Simulation summary

| formula | symmetry | functional | result |
|---|---|---|---|
| Pd2 Pr1 Si2 | #139 | DFT (r2SCAN) | mean net atomic charge of Pr from Bader analysis 1.62 e; mean net atomic charge of Pd from Bader analysis -0.78 e; mean net atomic charge of Si from Bader analysis -0.03 e |
| P1 Sc1 Se4 | #2 | r2SCAN+rVV10 | Sc-site Vzz -1.58 ×10²¹ V/m²; asymmetry parameter of the electric field gradient at Sc 0.81; Sc quadrupolar coupling constant CQ (absolute value) 8.43 MHz; highest nuclear quadrupole resonance frequency of scandium 1.68 MHz; P-site Vzz -1.19 ×10²¹ V/m²; asymmetry parameter of the electric field gradient at P 0.29 |
| Sr6In2O | Fm-3m | DFT (r2SCAN) | Sr-site Vzz -0.14 ×10²¹ V/m²; asymmetry parameter of the electric field gradient at Sr 0.00; Sr quadrupolar coupling constant CQ (absolute value) 1.01 MHz; highest nuclear quadrupole resonance frequency of strontium 0.168 MHz; In-site Vzz 0.00 ×10²¹ V/m²; O-site Vzz 0.00 ×10²¹ V/m² |
| Mg3 Ni2 Sn2 | #166 | DFT (r2SCAN) | real part of the relative permittivity at 633 nm 0.28; imaginary part of the dielectric function at 633 nm 21 |
| B4 Ir2 La2 Rh3 | #69 | DFT (r2SCAN) | interband ε2 at 3 eV 13; interband ε2 at 5 eV 9.8 |
| Cd1 Pu1 Sb2 | #129 | r2SCAN+rVV10 | average Bader volume per Pu atom 22.8 Å^3; average Bader volume per Cd atom 21.2 Å^3; average Bader volume per Sb atom 29.4 Å^3 |
| Mg1 N4 Nb2 Sc1 | #10 | DFT (r2SCAN) | mean atomic volume 10.7 Å³ per atom |
| K6 O23 U5 V2 | #14 | DFT (r2SCAN) | splitting of the top two valence bands 0.00 eV |
| cubic LuH2 | - | DFT (r2SCAN) | real part of the relative permittivity at 633 nm 1.6; imaginary part of the dielectric function at 633 nm 0.37 |
| TaNbW4Mo2 | P-4m2 | DFT (r2SCAN) | CIELAB lightness L* 78; a* value 2; b* value 0.00; metric chroma C*ab 2 |
| C12H12N4O8P2Zn2 | P21/c | r2SCAN+rVV10 | formation enthalpy -0.69 eV atom⁻¹ |
| As2 Ca1 Pd1 | #63 | DFT (r2SCAN) | formation enthalpy -0.80 eV atom⁻¹ |